Computed values

Crystal	System	Theory	Remark	N 1s initial-state shift vs. the substrate line [eV]
bare TiN(100)	N atom (bonded to H and 2 C) of intact adsorbed imidazole, coverage 0.86 per nm²	r2SCAN ΔSCF on r2SCAN+rVV10 geometries	its lab check passed, but had no case like this	3.79